Simulation summary

Crystal, Symmetry, System, Functional, Remark, Result, measured
Mn3 Mo2 Nb3 Ta3 W1, "Imm2, orthorhombic", -, MACE-MPA-0 (machine-learned potential), -, V/N 15.8 Å3/atom, -
Mo5 Ta1 Zr2, "I4/mmm, tetragonal", -, HSE06, -, V/N 17.1 Å3/atom, -
HSbS2, C2/m, +0.8% biaxial strain in the (010) plane, r2SCAN+D3(BJ), -, lattice constant a 14.70 Å; length of lattice vector b 3.890 Å; c 5.982 Å; D_calc 3.649 g/cm3; mean distance to the closest neighbouring atom 1.887 Å; minimum first-shell distance around H 1.351 Å, -
C1 Si3, "P-6m2, hexagonal", +0.75% isotropic strain within the (0001) plane, HSE06, -, density of states N(E) averaged over approximately EF ± 0.2 eV 0.089 states/eV per atom; strain energy 1.454 meV atom⁻¹; average in-plane stress (σxx + σyy)/2 (tensile > 0) 1.974 GPa, -
Ge1 Ni1, "I4_1/amd, tetragonal", -, GAM, -, density of states N(E) averaged over approximately EF ± 0.2 eV 0.652 states/eV per atom; mean magnitude of the group velocity on the Fermi surface 4.290 10⁵ m/s, -
Al6 As5 Sb1, "C222, orthorhombic", at 2 gigapascals, PET-OMAD-S+D3(BJ) (machine-learned potential), -, "mean κ_lat (T = 300 K) 30.57 W/(m·K); isotopically pure lattice thermal conductivity κ_pure at 300 K, averaged over x, y and z 30.81 W/(m·K)", -
Cr2 Mo1 V2, "Amm2, orthorhombic", -, r²SCAN, -, mean interatomic distance between molybdenum and its 8 nearest neighbouring atoms 2.558 Å, -
Al1 In3 Mg2 Y6, "I4mm, tetragonal", -, HSE06, -, calculated band gap 0.00 eV, -
Al1 As1 In1 P1, "Pmm2, orthorhombic", -, HSE06, -, calculated band gap 1.64 eV, -
YHfZr2, P4/mmm, -, PBEsol+SOC, -, density of states N(E) averaged over approximately EF ± 0.2 eV 1.514 states/eV per atom; mean magnitude of the group velocity on the Fermi surface 3.583 10⁵ m/s, -
ordered Mg0.5Zn0.5O, "C2/m, monoclinic", at 5 gigapascals, r²SCAN, -, "mean κ_lat (T = 300 K) 12.57 W/(m·K); isotopically pure lattice thermal conductivity κ_pure at 300 K, averaged over x, y and z 12.84 W/(m·K)", -
As4 O1 S3, "P1, triclinic", +3% isotropic strain within the (001) plane, r2SCAN+D3(BJ), -, calculated band gap 0.26 eV, -
Mg4 Rb1 Sb3, "P4/mmm, tetragonal", -, PET-MAD-S 1.6+D3(BJ) (machine-learned potential), -, C44 10.25 GPa; VRH Poisson's ratio 0.237; polycrystalline longitudinal sound velocity 3.561 km s⁻¹; polycrystalline transverse sound velocity 2.090 km s⁻¹; θD from the mean sound velocity 221.8 K, -
TiIrCu, I4mm, on the lattice of TiNiCu, PBEsol, -, density of states N(E) averaged over approximately EF ± 0.2 eV 0.300 states/eV per atom; mean magnitude of the group velocity on the Fermi surface 2.873 10⁵ m/s; directionally averaged bare plasma frequency 2.508 eV; free-carrier plasma energy in the ab plane 2.756 eV; intraband plasma energy for polarisation parallel to the c axis 1.916 eV; orientation-averaged ρλ product 33.85 10⁻¹⁶ Ω m², -
C1 Mg1 Ni1 Rh2, "P4/mmm, tetragonal", -0.8% isotropic strain within the (110) plane, HISS, without LO-TO splitting, highest Γ-point phonon frequency 505 cm^-1, -
O2 Sn1, "C2/m, monoclinic", -, r²SCAN, -, εs 11.5, "O2 Sn1 (cassiterite, P42/mnm): static permittivity 14 (natural mineral grains)"